Within r2SCAN on HSE06 geometries, substitutional Tc on the Hf site in monoclinic HfO2 (space group P21/c, no. 14) (charge +1, spin 1, about C1 symmetry, nucleus: Hf with 7 O at 2.03 to 2.24 Å, 3.41 Å from the atom with the most spin) (remark: hardly checked against measurements for such a metal; the isotropic part lacks core polarization) is found to have a ¹⁷⁷Hf Fermi contact hyperfine interaction of 8.72 MHz and a ¹⁷⁷Hf anisotropic hyperfine parameter b (A∥ = a + 2b) of 0.62 MHz.